First-principles data

* cyclo[C(C(C)(CH₃))CCC(CH)CHCH]* + O* → cyclo[C(C(C)(CH₃))CCC(C)CHCH]* + OH* on Ru(0001): harmonic transition-state theory on optB88-vdW//rev-vdW-DF2 (remark: the same calculation in rev-vdW-DF2 missed its lab check on barriers) log10(kf/s⁻¹) at 200 °C, per site at unit coverages -4.0, log10(kf/s⁻¹) at 300 °C, per site at unit coverages -0.9, log10(kf/s⁻¹) at 400 °C, per site at unit coverages 1.3, log10 of the reverse rate coefficient in s⁻¹ per surface site at 300 °C, for unit coverages of the reacting species 4.3